First-principles data

[rSCAN] TlAsF4 [C2]: calculated Eg^dir = 4.884 eV